Q: What does LAK on r2SCAN geometries give for an O atom (bonded to 1 In, 1 Ga and 2 Zn; 3.99 Å from the defect) at interstitial H (charge -1; as H on metal; nearest metals Zn at 1.6 Å, Ga at 1.8 Å, Zn at 2.9 Å, Ga at 3.0 Å and Ga at 3.3 Å) in amorphous In-Ga-Zn oxide (In:Ga:Zn = 1:1:2) (remark: such values missed their lab check; a learned potential made the glass; usually not the lowest form at this charge; includes a lasting rearrangement of the glass)?
A: The C_Q(¹⁷O) is 3.02 MHz.

Task: estimate the RPBE//r2SCAN+rVV10 result for the reaction Ni* + 2 F* + SiH4(g) → Ni vacancy + NiHF(g) + SiH3F(g) at a top Ni atom (originally bonded to 5 F) on (110) surface of NiF2 (1.20 nm² surface cell) (remark: r2SCAN+rVV10 missed its lab check on which materials etch; a structure isn't fully relaxed).
Answer: energy change of the overall reaction per etched atom 2.71 eV

Task: estimate the r²SCAN result for the La_Hf-H_i complex in orthorhombic hafnium dioxide (Pca2_1) (charge -2, C1 symmetry, local vibrational mode: the highest of 3).
Answer: KE(defect H)/KE(mode) 0.98

Task: estimate the harmonic transition-state theory on optB88-vdW//rev-vdW-DF2 result for the splitting of surface-bound SiH2Cl2 into surface-bound SiH2Cl and Cl on the Co/Si-terminated (100) face of CoSi already carrying 13.7 adsorbed silicon atoms per square nanometer (surface cell area 1.17 nm²) (remark: the same calculation in rev-vdW-DF2 missed its lab check on clean surfaces' barriers).
Answer: lg(k_fwd/s⁻¹) at 200 °C 5.0, lg(k_fwd/s⁻¹) at 300 °C 6.2, lg(k_fwd/s⁻¹) at 400 °C 7.1, log10 k_b (s⁻¹ per site, unit coverages) at 300 °C -2.8 and base-10 logarithm of the reactive sticking coefficient at 300 °C -5.5

Q: What does r2SCAN+rVV10 give for three-coordinated Si defect (2 × Si, 1 × O neighbors) near the interface of Si(001) with Al2O3 (0.6 Å into the Si from interface 2, the lower (001) face of Si against Al2O3, total charge 0, reaction: Si-H + H2O → Si-OH + H2) (remark: one path at one site in one model; not checked against measurements)?
A: The E_rel of the initial state (ref. charge-neutral passivated site alone and free H2O) is -1.04 eV, the E(TS) w.r.t. isolated passivated site (q = 0) + gas-phase H2O is 0.28 eV and the final-state energy minus the summed energies of the separate neutral passivated site and gas-phase H2O molecule is -1.18 eV.

Task: estimate the HSE06 ΔSCF on r2SCAN geometries result for a metal with a share of the trapped electrons at an O vacancy (charge 0) in In-Ga-Zn oxide (amorphous, 3:1:2 metal atomic ratio) (remark: not checked against measurements; a learned potential made the glass; some sites may ionize in a larger cell; some sites include a lasting rearrangement of the glass).
Answer: mean In 3d core-level binding-energy shift over 31 In sites (relative to the In mean in the defect-free film) -0.41 eV, minimum In 3d core-level binding-energy shift over 31 In sites (relative to the In mean in the defect-free film) -0.86 eV, In 3d core-level shift (CLS) from the mean In 3d BE of the defect-free film, maximum across the 31 sites that are In 0.02 eV, 1σ scatter in ΔE_B(In 3d) over 31 sites where the atom is In 0.24 eV, site-averaged In 3d CLS in 3-fold oxygen coordination (6 sites, site BE minus mean In BE in the defect-free film) -0.46 eV and site-averaged In 3d CLS in 4-fold oxygen coordination (14 sites, site BE minus mean In BE in the defect-free film) -0.42 eV

Q: What does G0W0 from r2SCAN + r2SCAN+rVV10 relaxation energies give for F on As's site in Al2SbAs (P-4m2) (an ordered alloy) (remark: spin-orbit coupling matters here, and is left out; not converged with the cell's size; not checked against measurements)?
A: The transition level ε(2+/0) measured from the VBM is 0.42 eV.

Q: What does PBE0-D3(BJ)//ωB97X-D3(BJ) give for the gas-phase dissociative electron attachment e⁻ + YCl3(PMe3) → YCl2(PMe3) + Cl⁻ (remark: not checked against measurements)?
A: The thermochemical threshold E_th(0 K) is 2.20 eV.

Q: What does r2SCAN+rVV10 give for polar orthorhombic (Pca21) Hf0.5Zr0.5O2 with Lu on 6.25% of the cation sites and compensating vacancies on 1.56% of the O sites (uniform cation-plane-crossing switching path through Pbcm (oxygen crosses), (111) film, ε_biax = 0%, one quasirandom Hf15Zr15Lu2O63 cell) (remark: not checked against measurements)?
A: The polarisation switching barrier is 153.3 meV per formula unit, the energy difference between the reversed and initial states at fixed dopant positions is 3.1 meV per formula unit, the spontaneous polarization P_s (half the switched charge along c) is 66.5 μC/cm2 and the out-of-plane spontaneous polarization is 38.7 μC/cm2.

Q: What does r2SCAN+rVV10 on rev-vdW-DF2 geometries give for an ordered monolayer of the phosphonic acid C6H6F9O3P (R-PO(OH)2 → RPO3H* + ½ H2, R = 1H,1H,2H,2H-perfluorohexyl) on bare Ir(111) surface (molecules packed at 2.62 per nm², 1 to a cell) (remark: not checked against measurements)?
A: The work function of the bare surface is 5.65 eV.

Q: What does r2SCAN+rVV10 give for zinc-blende-type GaN alloyed with Be and Ti at cation fractions of 16.7% and 16.7%, respectively (no applied stress, one SQS realization with cell contents Ga32Be8Ti8N48)?
A: The average effective coordination number of N is 3.9 and the average bond length of N is 1.912 Å.

Q: What does r2SCAN+rVV10 on rev-vdW-DF2 geometries give for an ordered monolayer of the alkyne C8H6 (R-C≡CH → RCC* + ½ H2, R = phenyl) on bare RuAl(110) (3.99 molecules per nm², 2 per cell) (remark: not checked against measurements; r2SCAN+rVV10's magnetism here may be an artefact)?
A: The ΔE_rxn per molecule (vs uncoated surface + gas, negative if favourable) is -2.76 eV and the work function of the bare surface is 4.81 eV.

Q: What does r2SCAN on r2SCAN+rVV10 geometries give for an N atom (in C6H18HfN3; bonded to 2 C and Hf; one of 2 alike) of the adsorbed product of the step O-H* + Hf(NMe2)4 → O-Hf(NMe2)3* + HNMe2 on hydroxylated monoclinic ZrO2(001) surface (7.5 bridging OH/nm²) (at a coverage of 0.93/nm²) (remark: the product may have lower forms)?
A: The Q_Bader of N (ground state) is -1.30 e, the final-state partial charge on N from Bader analysis, including the charge of the core hole is -1.20 e, the adsorbate Bader electron gain in the core-hole state (overstates charge transfer) is 0.17 and the highest minus lowest initial-state N 1s core-level shift (CLS) among like atoms is 0.05 eV.

Task: estimate the r2SCAN+rVV10 on rev-vdW-DF2 geometries result for an ordered monolayer of the carboxylic acid C7H6O2 (R-COOH → RCOO* + H*, R = phenyl, H* on a surface anion) on bare rutile TiO2(110) (5.23 molecules per nm², 2 per cell) (remark: not checked against measurements; sensitive to the slab's thickness; not every molecule is bonded to the surface; protons moved, so the layer isn't quite the equation's product).
Answer: ΔE_rxn per molecule (vs uncoated surface + gas, negative if favourable) -1.81 eV

Task: estimate the HSE result for S_N in wurtzite aluminium nitride (charge 0, spin 1/2, about Cs symmetry, nucleus: Al with 3 N at 1.88 to 1.89 Å and 1 S at 2.31 Å, with the most spin) (remark: the isotropic part lacks core polarization).
Answer: smallest-magnitude principal value of the ²⁷Al hyperfine tensor 196 MHz, aluminum-27 A-tensor principal value ranked second by magnitude 197 MHz and aluminum-27 A-tensor principal value with the largest magnitude 282 MHz

Q: What does r2SCAN+rVV10 give for Al_5/NH-TiN(111) (full NH layer on the next N sites) (remark: an idealized termination; this method missed its lab check; reactions weren't searched for, so a lower one may exist)?
A: The energy difference E(surface bonds broken) − E(lowest intact form) is -2.66 eV.

Q: What does r2SCAN molecular dynamics give for the recoil ejection of Si from the surface of Si(100)-(2×1), with one Cl on each dimer atom (kick along the outward normal to the Si atom, which has 4 Si-Si bonds to the surface and lies 3.15 Å below the highest atom, 1.18 nm² cell at 0 K, one trajectory after a recoil of 13.44 eV)?
A: The vertical rise Δz of Si at 203.5 fs is 6.51 Å.

Task: estimate the rev-vdW-DF2 on r2SCAN+rVV10 geometries result for the reaction Si-CH3 + HBr → Si-Br + CH4 of one molecule with one Si-CH3 bond in porous organosilicate glass (SiCOH) with a CH3:Si ratio of 2:3 (Si27C18O45H54 model) (min. found across such bonds) (remark: barely checked against measurements; the glass is a bond-switching model; probably about 0.2 eV too low, to judge by coupled cluster on molecules).
Answer: barrier height ΔE‡ relative to the infinitely separated molecule and glass 1.26 eV

Q: What does HSE give for the Be_Si-P_C complex in 4H-carborundum (ground-state configuration in each charge state) (remark: it may have changed its form; not checked against measurements)?
A: The ΔE_form (+2% biaxial strain, (001) plane, q = 0) is -405 meV.

Q: What does r²SCAN give for an O atom (bonded to 1 In and 3 Zn at 1.96 to 2.12 Å) (the lower in coupling of 2 such) in amorphous oxide of In and Zn in the atomic ratio 2:1 (pristine, quenched model 7) (remark: such values missed their lab check; a learned potential made the glass)?
A: The C_Q(¹⁷O) is -3.18 MHz and the EFG asymmetry parameter η is 0.18.

Q: What does r2SCAN-D4/SMD//B3LYP-D4 give for the aqueous oxidation of the Si-Si bond of Si(OH)3-SiH2PH2 (a cluster model of phosphorus-doped silicon) by peracetic acid (explicit solvation by 3 extra waters, 1 molar etchant, oxidation in more than one elementary step) (remark: this method missed its lab check)?
A: The Gibbs free energy barrier at 25 °C (largest rise from the reactants or any preceding minimum) is 67.8 kJ/mol and the log10 k (Eyring, per bond, k in s⁻¹, 25 °C, 1 M etchant) is 0.9.

Task: estimate the LDA result for zinc-blende-type Al0.67Sc0.33N alloyed with Mg and Ti at cation fractions of 4.17% and 4.17%, respectively (no applied stress, one SQS realization with cell contents Al28Sc16Ti2Mg2N48) (remark: not checked against measurements).
Answer: energy relative to the wurtzite phase 116.3 meV per formula unit

Task: estimate the HSEsol result for P on Si's site next to a vacancy of Si in zinc-blende SiGe (F-43m) (an ordered alloy, in its lowest form at each charge) (remark: the spin is unsure; not checked against measurements).
Answer: defect relaxation volume for q = 0 -19.3 Å^3, min. slope of formation energy vs. (001) biaxial tensile strain across orientational variants of the defect, charge 0 49 meV/%, maximum dE_f/dε over defect orientations for biaxial tensile strain in the (001) plane, charge state 0 259 meV/%, dE_f/dε for uniaxial stress ∥ [110] (ε > 0 in tension, q = 0, min. over orientations) -11 meV/% and maximum ∂E_form/∂ε over orientations, uniaxial tension along [110] with lateral relaxation, charge state 0 189 meV/%

Task: estimate the r2SCAN+rVV10 result for a wurtzite-phase Al0.86B0.14N(0001) layer between two molybdenum (111) contacts held at the same potential (8 cation planes thick, ordered alloy with zigzag chains of the rarer cation, bcc Mo strained to fit the film, abrupt single-domain model, planes counted from the interface that the polarization points away from) (remark: not checked against measurements).
Answer: average atoms-in-molecules (AIM) charge per cation in cation layer 7 2.36 e and average atoms-in-molecules (AIM) charge per cation in cation layer 8 2.03 e

Task: estimate the r2SCAN+rVV10//rev-vdW-DF2 result for Al(Me-amd)I2 adsorbed on Al-terminated θ-CuAl2(001) (Me-amd: N,N'-dimethylacetamidinate) (remark: the same calculation in rev-vdW-DF2 missed its lab check on binding energies).
Answer: ΔG_ads (harmonic approximation, 300 °C, 10 Pa) -0.23 eV and ΔG_ads (harmonic approximation, 400 °C, 10 Pa) 0.13 eV

Q: What does LAK on r2SCAN geometries give for a Zn atom (bonded to 5 O; 3.91 Å from the defect) at an O vacancy with one H 4.0 Å away (charge -1; as H on metal; the missing O was bonded to 2 Ga and 2 Zn; the metals nearest to the vacant site are Ga at 1.3 Å, Zn at 1.8 Å, Zn at 2.0 Å, Zn at 3.1 Å and Ga at 3.6 Å) in In-Ga-Zn oxide (amorphous, 1:3:6 metal atomic ratio) (remark: such values missed their lab check; a learned potential made the glass; metals trap two of the electrons, and in HSE06 such forms are almost never as stable as charge +1; includes a lasting rearrangement of the glass)?
A: The ⁶⁷Zn NQCC (C_Q) is 17.7 MHz.

Task: estimate the r2SCAN+rVV10 with HSE06 band edges result for Br_Se in rhombohedral bismuth triselenide (R-3m) (Wyckoff 6c, CN = 3 (Bi), d_avg = 2.85 Å, growth conditions minimizing the formation energy, with μ_Br − μ_Br(element) = -1.17 eV and μ_Se − μ_Se(element) = -0.73 eV) (remark: not checked against measurements).
Answer: energy of formation for net charge +1 with the electron chemical potential at the VBM -0.47 eV and midgap formation energy -0.07 eV

Task: estimate the HSE06 on r2SCAN geometries result for an In atom (bonded to 5 O; 3.16 Å from the defect) at interstitial H (charge -1; as a hydroxyl; nearest metals Ga at 2.5 Å, Ga at 2.6 Å, In at 2.7 Å, In at 3.2 Å and Ga at 3.2 Å) in amorphous oxide of In and Ga in the atomic ratio 1:2 (remark: such values missed their lab check, which had only other elements; a learned potential made the glass; metals trap two of the electrons, and in HSE06 such forms are almost never as stable as charge +1).
Answer: C_Q (e²qQ/h) of ¹¹⁵In 253 MHz

Task: estimate the r²SCAN result for interstitial H in amorphous In-Sn-Zn oxide (In:Sn:Zn = 4:1:1) (charge +1, as a hydroxyl whose O is bonded to Zn at 2.03 Å, In at 2.18 Å, Sn at 2.23 Å, with the next O 1.75 Å from H) (remark: a learned potential made the glass; this method's wavenumbers just missed their lab check).
Answer: harmonic O-H stretching frequency 3198 cm⁻¹, O–H bond length 0.992 Å and H Bader charge 0.64 e

Q: What does HSE give for an O vacancy near the o-HfO2(100)/a-SiO2 interface (4.5 Å deep on the o-HfO2 side of interface 2, site bound to 3 Hf) (remark: one site in one model; this method missed its lab check)?
A: The A_iso(177Hf) of the atom with the highest spin population, q = +1 is 207.6 MHz.

Q: What does r²SCAN give for an O vacancy holding one H (charge 0; as H on metal; the missing O was bonded to 1 In, 1 Ga and 2 Zn; nearest metals Ga at 1.8 Å, Zn at 1.9 Å, Zn at 2.2 Å, In at 2.4 Å and Zn at 3.4 Å) in amorphous InGaZnO4 (cooled at 270 K/ps) (remark: not checked against measurements; a learned potential made the glass; it may ionize in a larger cell; this form is never the stable one in HSE06)?
A: The standard deviation of the full EPR spectrum due to In, Ga and H hyperfine splittings is 159.2 mT, the rms EPR linewidth ΔB_rms (whole pattern, In, Ga and H hyperfine structure, top-contributing nucleus left out) is 56.2 mT and the spin participation ratio (as a fraction of a cell of about 170 atoms) is 0.065.

Task: estimate the r2SCAN+rVV10 result for one Ar atom on free-standing monolayer 1H-WS2 with a vacancy of one W and three of its S neighbours (cut from the upper face) (TS geometry for crossing the membrane) (remark: the defect has reconstructed, with an atom moved to another site; within the noise).
Answer: ν‡ along the reaction coordinate (sheet held fixed) 46 cm⁻¹